DFT results

Q: What does r2SCAN give for Mo2W2TaC5 (No. 156) (P3m1 site ordering, fraction of unlike pairs = 7%) (remark: doubtful: it includes the strain energy of another functional's geometry)?
A: The energy relative to the P3m1 order with 20% unlike pairs is -0.599 meV/atom.

Task: estimate the vdW-DF-cx result for W2S3Te (No. 164) (P3m1 site ordering, fraction of unlike pairs = 5%) (remark: doubtful: it includes the strain energy of another functional's geometry).
Answer: energy relative to the P3m1 order with 20% unlike pairs 5.272 meV/atom